Calculated properties

formula; case; theory; remark; shortest interatomic distance from Sb [Å]
an extra Sb atom in amorphous La2O3; charge +2, mean over cells' lowest sites; r²SCAN; "this method missed its lab check; a learned potential made the glass"; 1.98